According to DFT-r2SCAN, the metal atom (of those within 4 Å) whose 1s level changes most at interstitial H (charge +1) in amorphous gallium zinc oxide with an atomic Ga:Zn ratio of 5:1 (remark: such values missed their lab check; a learned potential made the glass; some sites include a lasting rearrangement of the glass) has a mean abs(C_Q) of ⁶⁷Zn over 3 sites coordinated by 5 O of 13.3 MHz, an arithmetic mean of the unsigned ⁷¹Ga quadrupole couplings C_Q (eQV_zz/h) at 22 such gallium sites of 19.9 MHz, a magnitude of the weakest ⁷¹Ga NMR quadrupolar coupling C_Q among 22 such Ga sites of 10.0 MHz, a magnitude of the strongest ⁷¹Ga NMR quadrupolar coupling C_Q among 22 such Ga sites of 32.8 MHz, a 1σ spread of the ⁷¹Ga NQCC (C_Q, absolute value) across 22 Ga-occupied sites of 6.4 MHz and a mean absolute ⁷¹Ga quadrupolar coupling constant C_Q for the 16 GaO_4 sites of 21.2 MHz. According to rev-vdW-DF2, the reaction N2H4* → 2 NH2* on Ru(0001) precovered with 1.3 chd per nm² (1.59 nm² cell, chd: 1,3-cyclohexadiene) (remark: the search may have missed a lower arrangement of the layer) has a nitrogen–nitrogen distance in the transition structure (bond being broken) of 1.85 angstrom, a TS imaginary mode frequency with a frozen slab (absolute value) of 424 1/cm, a net Bader charge on the adsorbate in the activated complex of -0.11 e and a ZPE correction to the forward barrier of -0.10 eV. At the r2SCAN on HSE06 geometries level, the complex formed by an interstitial H atom and an Y dopant on a Hf site (H_{i}–Y_{Hf}) in m-hafnium oxide (charge +1, spin 1/2, about C1 symmetry, nucleus: Y with 7 O at 2.16 to 2.39 Å, part of the defect, 2.39 Å from the atom with the most spin) shows a spin density integrated over the atom's Voronoi cell of -0.004 electrons. According to HISS, interstitial N (N_{i}) in wurtzite aluminum nitride (spin magnetic moments of 0 and 1 μB in charge states +3 and +2, respectively) (remark: such values missed their lab check) has an E(q = +3, Req of q = +2) − E(q = +3, Req of q = +3) of 1.37 eV, a Huang–Rhys factor S for relaxation in charge state +3 from the geometry of charge state +2 of 17, a ħω_eff, charge state q = +3, along the +3/+2 configuration coordinate of 77 meV, an E(q = +2, Req of q = +3) − E(q = +2, Req of q = +2) of 1.89 eV, a Huang–Rhys factor S for relaxation in charge state +2 from the geometry of charge state +3 of 20 and a ħω_eff, charge state q = +2, along the +3/+2 configuration coordinate of 93 meV.